First-principles data

DD-PBE0 on HSE06 geometries run on cubic Y2O3 [Ia-3], Hf on Y's site next to interstitial O, charge 0, spin 1/2, on the Y site with 6 O at a mean 2.28 Å, about C1 symmetry, nucleus: Y with 7 O at 2.23 to 2.52 Å, 2.52 Å from the atom with the most spin (remark: this charge is never the stable one; the isotropic part lacks core polarization) finished: ⁸⁹Y Fermi contact coupling a_iso = -0.64 MHz, ⁸⁹Y dipolar hyperfine coupling constant T (A∥ = A_iso + 2T) = -1.44 MHz